Simulation summary

Task: estimate the rev-vdW-DF2//r²SCAN+rVV10 result for the reaction [C2F3O2]* + HfCp(NMe2)3 → NMe2* + [C2F3O2]Hf(C5H5)(NMe2)2 (HfCp(NMe2)3 = (cyclopentadienyl)tris(dimethylamido)hafnium) at a full inhibitor layer of CF3COOH (bound by CF3COOH + NH2* → C2O2F3* + NH3; 3.4 per nm²) on amorphous Si₃N₄ with 4.3 NH₂ and 4.3 NH per 100 Å² of surface (1.16 nm² supercell) (remark: not checked against measurements; its edge-sharing tetrahedra may be unusually reactive; one patch of a glass that a learned potential made; the slab has a lower form).
Answer: reaction energy (from the separated reactants to the adsorbed products) -1.28 eV and reaction energy (from the separated reactants to the separated products) -0.86 eV

Q: What does transition-state theory on RPBE//r²SCAN+rVV10 give for the reaction SiH2Cl2(g) → SiH2Cl* + Cl* (dissociative adsorption) at two neighbouring top atoms (bare Si and bare Si) on otherwise hydrogen-covered silicon (111) surface (1.15 nm² surface cell) (remark: r2SCAN+rVV10 missed its lab check on barriers)?
A: The log10 of the rate of crossing the barrier in s⁻¹ (from the gas at 1 Torr, per free site, 400 °C) is -0.7, the log10 of the rate of crossing the barrier in s⁻¹ (from the gas at 1 Torr, per free site, 600 °C) is -0.2, the log10 of the rate of crossing the barrier in s⁻¹ (from the gas at 1 Torr, per free site, 800 °C) is 0.2 and the log10 of the rate of crossing the barrier in s⁻¹ (from the gas at 1 Torr, per free site, 1000 °C) is 0.5.

Task: estimate the HSE06 on r²SCAN geometries result for a Ga atom (neighbours O at 1.82, 1.87 and 1.88 Å; nearest metal Zn at 2.85 Å; 1.79 Å from the defect) with the most spin in its sphere at an O vacancy (charge +1; the missing O was bonded to 1 Ga and 2 Zn; nearest metals Zn at 1.4 Å, Ga at 1.8 Å, Zn at 3.0 Å, Zn at 3.3 Å and Ga at 3.4 Å) in amorphous gallium-zinc oxide (1:2 Ga:Zn) (remark: not checked against measurements; a learned potential made the glass; this method's Ga and In couplings were 30 to 70% too small in two measured radicals; the isotropic part lacks core polarization; this form is never the stable one in HSE06).
Answer: isotropic ⁶⁹Ga hyperfine coupling 1995 MHz, principal ⁶⁹Ga hyperfine value (smallest in size) 1919 MHz, principal ⁶⁹Ga hyperfine value (middle in size) 1920 MHz and principal ⁶⁹Ga hyperfine value (largest in size) 2147 MHz

Q: What does ωB97M-V//PBE0-D3(BJ) give for gaseous RhCl (remark: spin-orbit coupling is treated only roughly)?
A: The ground-state spin multiplicity is 3.

Task: estimate the DFT-PBEsol result for wurtzite AlN ((0001) film at +3% biaxial strain, uniform polarization reversal through the layered hexagonal structure).
Answer: spontaneous polarization (half the charge switched along c) 119.1 μC/cm²

Task: estimate the transition-state theory on ωB97M(2)//PBE0-D3(BJ) result for the gas-phase reaction SiPh(OMe)3 → SiHPh(OMe)2 + HCHO (remark: not checked against measurements).
Answer: log10 of the high-pressure rate constant in s⁻¹ (200 °C) -22.0, log10 of the high-pressure rate constant in s⁻¹ (300 °C) -15.9 and log10 of the high-pressure rate constant in s⁻¹ (400 °C) -11.6

Q: What does r²SCAN with half a core hole give for an O atom (neighbours Ga at 1.86 Å (which has 4 O), Zn at 1.94 Å (4 O), Zn at 2.06 Å (4 O), Zn at 2.09 Å (5 O); 2.32 Å from the defect) at an O vacancy (charge +2; the missing O was bonded to 1 In and 3 Zn; nearest metals Zn at 2.1 Å, In at 2.2 Å, Zn at 2.7 Å, Zn at 2.8 Å and Ga at 3.3 Å) in low-density non-crystalline InGaZnO₄ (mass density 5.53 g/cm³) (1 eV smearing, energy calibration from the experimental ZnO peak position) (remark: such values missed their lab check; a learned potential made the glass)?
A: The onset of the O K-edge absorption (where the cross-section reaches 0.25 Mb) is 532.51 eV, the centroid of the O K-edge absorption (over 528 to 548 eV) is 539.21 eV, the peak energy of the O K-edge absorption (1st of 3 peaks) is 535.9 eV, the peak energy of the O K-edge absorption (2nd of 3 peaks) is 539.0 eV and the peak energy of the O K-edge absorption (3rd of 3 peaks) is 542.4 eV.

Q: What does r²SCAN+rVV10 give for the reaction C2H2(g) → C2H2* (addition to dangling bonds; one C atom bonds to the bare site) at a bare Si atom on otherwise H-saturated 4H-SiC(11-20) (neighbouring C site occupied by H, cell area 1.07 nm²) (remark: this method missed its lab check on barriers; the saddle covers only part of the step; the saddle may be that of another motion)?
A: The activation barrier (from the start of the path) is 0.05 eV and the transition-state energy (relative to the separated reactants) is -0.13 eV.

Task: estimate the optB88-vdW//rev-vdW-DF2 result for SiF₂I* on the Si-terminated hexagonal MoSi₂(10-11) surface (remark: the same calculation in rev-vdW-DF2 missed its lab check).
Answer: formation energy (against HF(g), SiH4(g), HI(g) and H2(g)) -4.28 eV

Q: What does HSE06 on r²SCAN geometries give for an O atom (of a hydroxyl; neighbours In at 2.17 Å (which has 5 O), In at 2.34 Å (6 O), In at 2.59 Å (7 O); H at 0.980 Å; 0.98 Å from the defect) at interstitial H (charge +1; as a hydroxyl; nearest metals In at 2.7 Å, In at 2.7 Å, In at 2.9 Å, Ga at 2.9 Å and In at 3.0 Å) in amorphous indium-gallium oxide (1:1 In:Ga) (remark: such values missed their lab check; a learned potential made the glass)?
A: The quadrupole coupling C_Q of ¹⁷O is -5.18 MHz and the field-gradient asymmetry η is 0.09.

Task: estimate the ωB97M-V/C-PCM//B3LYP-D4 result for Ge–Sn bond cleavage in Ge(OH)₃-SnH₃ (a cluster model of GeSn) by F⁻ in aqueous solution (associative attack at 1 molar etchant, with 3 more water molecules included explicitly) (remark: this method missed its lab check; the change with temperature is unreliable).
Answer: log10 of the Eyring rate per bond in s⁻¹ (80 °C, 1 mol/L of etchant) -0.6

Q: What does DFT-HSE06 give for a fluorine dopant on an oxygen site in ferroelectric orthorhombic hafnium oxide (O site surrounded by 3 Hf atoms averaging 2.10 Å away, m_tot(q = 0) = 1 μB, m_tot(q = -1) = 0 μB, q = 0 not in its ground-state configuration) (remark: one charge is never the lowest (negative U))?
A: The transition level above valence band (0/-1) is 5.37 eV and the transition level below conduction band (0/-1) is 0.72 eV.

Task: estimate the r²SCAN+rVV10 on rev-vdW-DF2 geometries result for an ordered monolayer of the thiol C2H6S (R-SH → RS* + ½ H2, R = ethyl) on clean molybdenum (110) surface (molecules packed at 3.58 per nm², 1 to a cell) (remark: this kind of calculation missed its lab check; such changes were mostly too negative).
Answer: change in work function on coating -1.79 eV

Q: What does PBE0-D3(BJ) on r²SCAN+rVV10 geometries give for the reaction Zr-O + H2 → Zr-H + H-O of one molecule with one Zr-O bond in a-ZrO₂ (averaged over 3 representative bonds) (remark: the same calculation in r2SCAN+rVV10 missed its lab check on reaction energies; a learned potential made the glass; the search is unsure in glasses with a metal; at some sites the attacked bond doesn't fully break)?
A: The reaction energy (from the free gas and the empty glass, negative if favourable) is 1.28 eV.

Task: estimate the PBE0-D3(BJ) on r²SCAN+rVV10 geometries result for the reaction Si-O + H2O → Si-OH + H-O of one molecule with one Si-O bond in phosphosilicate glass with one P to eight Si (modelled as Si32P4O74) (at one 1.6 Å bond picked as typical, with the attacked Si bonded to 4 O, and the leaving O to 2 Si at an angle of 161° to the bond) (remark: not checked against measurements; the glass is a bond-switching model).
Answer: energy of the molecule beside the bond before it reacts (relative to the free gas and the empty glass) -0.35 eV

Task: estimate the ωB97X-D3(BJ) result for the product-complex minimum on the gas-phase potential energy surface for the protolysis RuOF₄ + N₂H₄ → RuO(NH₂NH)F₃ + HF (spin singlet) (remark: spin-contaminated).
Answer: H-F distance (bond that the reaction forms) 0.99 Å and H-F Mayer bond order (bond that the reaction forms) 0.81